Simulation summary

## ScMgPtAg in F-43m
r2SCAN results
states at the Fermi level per eV per atom of its element (Sc 3d): 1.02
states at the Fermi level per eV per atom of its element (Pt 5d): 0.20
states at the Fermi level per eV per atom of its element (Ag 4d): 0.053

## K2Mg5Sn3 in I4/mmm
r2SCAN results
states at the Fermi level per eV per atom of its element (Sn 5s): 0.008
states at the Fermi level per eV per atom of its element (Sn 5p): 0.69

## NpAl2 in Fd-3m
r2SCAN results
states at the Fermi level per eV per atom of its element (Np 6d): 0.60
states at the Fermi level per eV per atom of its element (Np 5f): 0.47
states at the Fermi level per eV per atom of its element (Al 3p): 0.23

## Hf4GeN2 in Cmcm
r2SCAN results
states at the Fermi level per eV per atom of its element (Hf 5d): 0.54
states at the Fermi level per eV per atom of its element (Ge 4s): 0.011
states at the Fermi level per eV per atom of its element (Ge 4p): 0.083
states at the Fermi level per eV per atom of its element (N 2p): 0.082

## Zr5Pb3Te in P63/mcm
r2SCAN results
states at the Fermi level per eV per atom of its element (Zr 4d): 0.45
states at the Fermi level per eV per atom of its element (Pb 6s): 0.002
states at the Fermi level per eV per atom of its element (Pb 6p): 0.043
states at the Fermi level per eV per atom of its element (Te 5s): 0.002
states at the Fermi level per eV per atom of its element (Te 5p): 0.080

## Y3IrSn3 in C2/m
r2SCAN results
states at the Fermi level per eV per atom of its element (Y 4d): 0.86
states at the Fermi level per eV per atom of its element (Ir 5d): 0.51
states at the Fermi level per eV per atom of its element (Sn 5s): 0.020
states at the Fermi level per eV per atom of its element (Sn 5p): 0.34

## MgHfRhIn in P4mm
r2SCAN results
states at the Fermi level per eV per atom of its element (Hf 5d): 0.57
states at the Fermi level per eV per atom of its element (Rh 4d): 0.38
states at the Fermi level per eV per atom of its element (In 5s): 0.031
states at the Fermi level per eV per atom of its element (In 5p): 0.17

## Zr3NbC4 in Cmmm
r2SCAN results
states at the Fermi level per eV per atom of its element (Zr 4d): 0.19
states at the Fermi level per eV per atom of its element (Nb 4d): 0.36
states at the Fermi level per eV per atom of its element (C 2p): 0.16

## TiAuSn in P63mc
r2SCAN results
states at the Fermi level per eV per atom of its element (Ti 3d): 0.67
states at the Fermi level per eV per atom of its element (Au 5d): 0.046
states at the Fermi level per eV per atom of its element (Sn 5s): 0.010
states at the Fermi level per eV per atom of its element (Sn 5p): 0.073

## Ba4Sn9Bi3 in P63/mmc
r2SCAN results
states at the Fermi level per eV per atom of its element (Ba 5d): 0.31
states at the Fermi level per eV per atom of its element (Sn 5s): 0.048
states at the Fermi level per eV per atom of its element (Sn 5p): 0.40
states at the Fermi level per eV per atom of its element (Bi 6s): 0.038
states at the Fermi level per eV per atom of its element (Bi 6p): 0.47

## Ag2Au4Sn in Cmmm
r2SCAN results
states at the Fermi level per eV per atom of its element (Ag 4d): 0.054
states at the Fermi level per eV per atom of its element (Au 5d): 0.12
states at the Fermi level per eV per atom of its element (Sn 5s): 0.14
states at the Fermi level per eV per atom of its element (Sn 5p): 0.57

## Ca2MgZnBi4 in I-4m2
r2SCAN+rVV10 results
states at the Fermi level per eV per atom of its element (Ca 3d): 0.21
states at the Fermi level per eV per atom of its element (Zn 3d): 0.001
states at the Fermi level per eV per atom of its element (Bi 6s): 0.011
states at the Fermi level per eV per atom of its element (Bi 6p): 0.25

## Zr5Al in Cmmm
r2SCAN results
states at the Fermi level per eV per atom of its element (Zr 4d): 1.18
states at the Fermi level per eV per atom of its element (Al 3p): 0.26

## LiLaEuS3 in C2/m
r2SCAN results
states at the Fermi level per eV per atom of its element (La 5d): 0.017
states at the Fermi level per eV per atom of its element (La 4f): 0.003
states at the Fermi level per eV per atom of its element (Eu 5d): 0.013
states at the Fermi level per eV per atom of its element (Eu 4f): 1.56
states at the Fermi level per eV per atom of its element (S 3p): 0.006

## Zr6Zn5Sn in Immm
r2SCAN results
states at the Fermi level per eV per atom of its element (Zr 4d): 1.17
states at the Fermi level per eV per atom of its element (Zn 3d): 0.012
states at the Fermi level per eV per atom of its element (Sn 5s): 0.016
states at the Fermi level per eV per atom of its element (Sn 5p): 0.24

## Sr3SbO6 in R-3
r2SCAN results
states at the Fermi level per eV per atom of its element (Sr 4d): 0.070
states at the Fermi level per eV per atom of its element (Sb 5s): 0.001
states at the Fermi level per eV per atom of its element (Sb 5p): 0.002
states at the Fermi level per eV per atom of its element (O 2p): 1.13